DFT results

formula  symmetry  case  method  remark  initial-state Al 2p binding-energy shift from the perfect crystal (mean over 3 atoms 2.4 Å from the defect's centre) [eV]  initial-state Al 2p binding-energy shift from the perfect crystal (one atom 3.3 Å from the defect's centre) [eV]
wurtzite AlN  P63mc  O on N's site next to Sc on Al's site, charge +1  r²SCAN  such values missed their lab check, which had only other elements  1.05  0.44